{"compound": "amorphous SiO₂ at a free-OH density of 1.4 nm⁻²", "system": "ligand transfer O* + GeF4 → O-GeF3* + F*, which hands F to a top Si atom (originally bonded to 4 O), cell area 1.45 nm²", "method": "RPBE//r²SCAN+rVV10", "remark": "not checked against measurements; one patch of a glass that a learned potential made; the site is in a strained three-membered ring; the surface is metastable, as it has a lower form", "ΔE_ads before reaction (negative if bound) [eV]": 0.48, "ΔE_rxn (separated reactants → product) [eV]": -1.03}